DFT results

We ran r2SCAN+rVV10 on a film of Mo₂N(101) on ScAl₃N₄(010) [wurtzite (11-20)] (remark: this method failed a lab check: work of separation) and found that its interface separation energy is 3.00 J m⁻².
When Ni4B3 on AlGaN2(10-10) is calculated with r2SCAN with HSE06 band edges (remark: this method failed its lab check), the electron injection barrier is 1.64 eV and the hole injection barrier is 2.54 eV.
We ran r2SCAN+rVV10 on a film of Ta₂N(101̄0) on NaN₃(011̄2) (remark: this method failed a lab check: work of separation) and found that its interface separation energy is 2.05 J m⁻².
We ran r2SCAN with hybrid band edges on amorphous AlLaO3 on 4H-SiC (remark: a learned potential made the glass) and found that its hole injection barrier is 2.217 eV.